First-principles data

Q: What does r²SCAN with HSE06 band edges give for Ag on Hf's site in HfO2 (Pca21)?
A: The (-2/-3) CTL above the VBM is 3.01 eV and the (-2/-3) CTL below the CBM is 3.07 eV.

Q: What does r2SCAN give for the (110) surface plane of Zr6ZnSn (Pm-3) (top layer half a plane of ZnSn, then 2 Zr)?
A: The work function φ is 4.0 eV.

Task: estimate the HSE06 result for the (100) surface plane of C9H11ClCuN6 (Pmn21) (top layer H, then H, CN, 2 C, 2 H, N and CuC3N2H3Cl, from the bulk band edges).
Answer: ionization energy 3.4 eV

Task: estimate the r2SCAN result for the (001) surface plane of CaCr2P2 (I4/mmm) (top layer half a plane of Ca, then P).
Answer: mean of the two principal surface stresses (tension positive) 0.7 N/m

Q: What does HSE06 give for the (0001) surface of CaMoF6 (R-3) (ending in 3 F over Mo, from the bulk band edges)?
A: The electron affinity χ is 5.7 eV.

Task: estimate the r²SCAN with HSE06 band edges result for substitutional Al on the Ge site (Al_Ge) in stannite copper cadmium germanium selenide (growth conditions most conducive to defect formation).
Answer: formation energy with the Fermi level at midgap 0.49 eV

Q: What does r²SCAN+rVV10 with HSE06 band edges give for substitutional La on the Sr site (La_Sr) in SrTe2F10 (C2/c)?
A: The emission linewidth at 300 K for hole capture by the -1 charge state is 0.68 eV.

Task: estimate the r²SCAN with HSE06 band edges result for an Al monovacancy (V_Al) in GaAlN2 (I-42d).
Answer: unpaired-spin count for q = -2 1 and unpaired-spin count for q = -3 0.00

Q: What does r²SCAN+rVV10 give for the (110) surface plane of In2TeSe4 (I4/m) (top layer half a plane of Te, then Se)?
A: The surface energy σ is 0.4 J/m^2.

Task: estimate the r²SCAN+U result for the (10-2) surface plane of Tutton's salt Cs2Mn(SO4)2·6H2O (top layer H, then H and H).
Answer: atom-projected moment m of the Mn atoms closest to the surface 4.27 μB

Task: estimate the r²SCAN+rVV10 result for GeSb (C2/m).
Answer: monolayer electron affinity 3.73 eV, out-of-plane distance between a layer's outermost nuclei 5.18 Å, repeat distance per layer in the bulk 6.90 Å and d_min (interlayer, atom to atom) 3.58 Å

Q: What does r²SCAN+rVV10 give for the (105) surface plane of Ag3InGa2Se6 (I-4) (top layer Se, then Ga, Se and InSe, from the bulk band edges)?
A: The ionization energy is 5.7 eV.